Computed values

Within r2SCAN ΔSCF, a Pt atom (bonded to 1 O at 2.10 Å and 8 Pt at 2.70 to 2.98 Å; in the electrode's outer plane) in a stack of amorphous HfO2 between Pt(111) electrodes (remark: atoms' shifts narrowly missed their lab check; one small model of the interface; the stack has a lower, rebuilt form) is found to have a core-level Pt 4f binding-energy shift (relative to the mean line inside the electrode) of 0.19 eV.
Within LAK ΔSCF on r2SCAN geometries, a Pt atom (bonded to 9 Pt at 2.70 to 2.84 Å and 2 Al at 2.83 to 2.96 Å; in the electrode's outer plane) in a stack of a-Al₂O₃ with Pt(111) top and bottom electrodes (remark: atoms' shifts narrowly missed their lab check; one small model of the interface) is found to have a core-level Pt 4f binding-energy shift (relative to the mean line inside the electrode) of 0.01 eV.
A Pt atom (bonded to 9 Pt at 2.73 to 2.83 Å; in the electrode's outer plane) in a stack of amorphous ZrO2 between Pt(111) electrodes was studied in PBEsol ΔSCF on r2SCAN geometries (remark: atoms' shifts narrowly missed their lab check; one small model of the interface), where its core-level Pt 4f binding-energy shift (relative to the mean line inside the electrode) equals -0.21 eV, its initial-state part of the Pt 4f shift (relative to the mean line inside the electrode) equals -0.38 eV and its final-state (screening) part of the Pt 4f shift (relative to the mean line inside the electrode) equals 0.17 eV.